Simulation summary

Within rev-vdW-DF2, Ge₄SSeTe₂ [#160] (ε_biax = -1.5% in the (0001) plane, all other strains zero) is found to have an E_strained − E_unstrained of 4.403 meV per atom and a mean in-plane stress σ_∥ (positive = tensile) of -1.903 GPa.
cubic perovskite SrSiO₃ (-2.4% axial strain in the [110] direction) was studied in PET-MAD-S 1.6 (machine-learned potential), where its E_strained − E_unstrained equals 7.642 meV per atom and its applied uniaxial stress (σ > 0 for tension) equals -10.58 GPa.
Pt₂InF₈ [#12] ((010)-plane biaxial strain: +2%) was studied in PET-OMat-S (machine-learned potential), where its E_strained − E_unstrained equals 3.459 meV per atom and its mean in-plane stress σ_∥ (positive = tensile) equals 1.632 GPa.
Within PBEsol, rutile SnO2 [P42/mnm] (-3% uniaxial strain along [001], other dimensions held) is found to have an E_strained − E_unstrained of 15.33 meV per atom and an applied uniaxial stress (σ > 0 for tension) of -13.39 GPa.
GaAl₃N₄ [#115] ((100)-plane biaxial strain: +1%) was studied in PBEsol, where its E_strained − E_unstrained equals 2.812 meV per atom and its mean in-plane stress σ_∥ (positive = tensile) equals 4.305 GPa.
Within PET-MAD-S 1.6 (machine-learned potential), W₄Nb₃Mo [#8] ((001)-plane biaxial strain: +1.5%) is found to have an E_strained − E_unstrained of 7.090 meV per atom and a mean in-plane stress σ_∥ (positive = tensile) of 4.456 GPa.
KInC₂O₆ [#148] ((0001)-plane biaxial strain: +0.8%) was studied in r2SCAN, where its E_strained − E_unstrained equals 0.594 meV per atom and its mean in-plane stress σ_∥ (positive = tensile) equals 0.916 GPa.
Within PBEsol, Cs₂MgI₂Cl₂ [#139] (uniaxial ε_[100] = -2.25%, ε_⊥ = 0) is found to have an E_strained − E_unstrained of 2.079 meV per atom and an applied uniaxial stress (σ > 0 for tension) of -0.796 GPa.
Within SevenNet-0 (machine-learned potential), GaB₂N₂P [#119] ((110)-plane biaxial strain: -1.5%) (remark: doubtful: it relaxed to a cell whose proportions differ from the given one's by over 8%) is found to have an E_strained − E_unstrained of 2.864 meV per atom and a mean in-plane stress σ_∥ (positive = tensile) of -3.159 GPa.
Ti₃Ru [#71] ((001)-plane biaxial strain: +1%) was studied in PET-MAD-S 1.6 (machine-learned potential), where its E_strained − E_unstrained equals 2.705 meV per atom and its mean in-plane stress σ_∥ (positive = tensile) equals 2.716 GPa.
Zr2SnS2Se4 [P3m1] (+2.4% uniaxial strain along [11-20], other dimensions held) was studied in rVV10, where its E_strained − E_unstrained equals 4.752 meV per atom and its applied uniaxial stress (σ > 0 for tension) equals 2.438 GPa.
Within GFN1-xTB (tight binding), gamma-Si₃N₄ (+4.5% axial strain in the [111] direction) is found to have an E_strained − E_unstrained of 26.06 meV per atom and an applied uniaxial stress (σ > 0 for tension) of 20.23 GPa.